Computed values

Ti2CuSn in #194
functional: r2SCAN meta-GGA
computed band gap: 0.00 eV

CaLuAgTe3 in P21/m
functional: r²SCAN+rVV10
computed band gap: 0.85 eV

GaAlBN3 in P21
functional: r2SCAN meta-GGA
computed band gap: 2.90 eV

Y3WN5 in #186, NM calculation
functional: r2SCAN meta-GGA
computed band gap: 1.21 eV